First-principles data

formula; symmetry; theory; remark; result
La6As5S; C2/m, no. 12; r²SCAN+rVV10; -; states at the Fermi level 0.21 per eV per atom
Sc-Al compound Sc2Al3; Fdd2, no. 43; r2SCAN; metallic, and in good metals electrons carry most of the heat; "bulk over shear modulus 1.71; longitudinal sound speed 7.07 km/s; transverse sound speed 4.05 km/s; mean sound speed 4.50 km/s; Debye temperature 501 K; minimum lattice thermal conductivity 1.2 W/(m K)"
Y-Mg-Pt compound Y2MgPt2; P4/mbm, no. 127; r2SCAN; -; "nearest neighbours (Y–Pt) 2.86 Å; nearest neighbours (Mg–Pt) 2.95 Å"
Pd-Cu-Zn compound Pd6Cu2Zn; C2/m, no. 12; r2SCAN; -; "permittivity at 633 nm (ε1) -11; permittivity at 633 nm (ε2) 19"
titanium aluminum germanide TiAl2Ge; I4/mmm, no. 139; r2SCAN; -; "absorption of a small sphere in water (400 to 700 nm) 8.2 μm²/μm³; absorption of a small sphere in water (700 to 1350 nm) 2.8 μm²/μm³"
Ba5Y8Zn4O21; I4/m; r2SCAN; -; "electrons per atom (filled shells, Ba 5p) 5.9; band centre from the valence band top (filled shells, Ba 5p) -11.10 eV; electrons per atom (filled shells, Y 4d) 1.3; band centre from the valence band top (filled shells, Y 4d) -2.63 eV; electrons per atom (filled shells, Zn 3d) 9.9; band centre from the valence band top (filled shells, Zn 3d) -4.88 eV"
C18H15NO5; Cc, no. 9; r²SCAN+rVV10; -; "energy above hull 234 meV/atom; cohesive energy 5.18 eV/atom; density 1.44 g/cm³"
CoHfF6; R-3m; r²SCAN+U; -; mean electron mass 22.00 m_e
radium tungsten fluoride RaWF6; C2/m, no. 12; r²SCAN+U; -; "other spins edge below the valence band top 3.23 eV; other spins edge above the conduction band bottom 1.00 eV"
Rb2WBr2Cl4; I4/mmm, no. 139; r²SCAN+U+rVV10; -; "mean Bader basin volume (Rb) 27.6 Å³; mean Bader basin volume (W) 13.3 Å³; mean Bader basin volume (Br) 35.2 Å³; mean Bader basin volume (Cl) 30.4 Å³"
C5H4CuO4; P41212; r²SCAN+rVV10 shifted to the HSE06 gap; -; "refractive index at 589 nm (across c) 1.73; refractive index at 589 nm (along c) 1.71"
tantalum tungsten sulfide Ta2WS6; C2/m, no. 12; r²SCAN+rVV10; -; "reflectance (450 nm) 43 %; reflectance (550 nm) 42 %; reflectance (633 nm) 39 %; reflectance (650 nm) 38 %"